## an N vacancy with added F near the interface of h-BN on monolayer WSe2, 1.9 Å into the h-BN from interface 1
r²SCAN+rVV10 results
remark: one site in one model; includes a wider rearrangement of the stack; its depth differs with its charge; not checked against measurements
binding energy (positive if bound) relative to interstitial F 3.3 Å into the h-BN (Fermi level at the VBM of monolayer WSe2): 3.09 eV
binding energy (positive if bound) relative to interstitial F 3.3 Å into the h-BN (Fermi level at mid-gap of monolayer WSe2): 3.09 eV
binding energy (positive if bound) relative to interstitial F 3.3 Å into the h-BN (Fermi level at the CBM of monolayer WSe2): 3.09 eV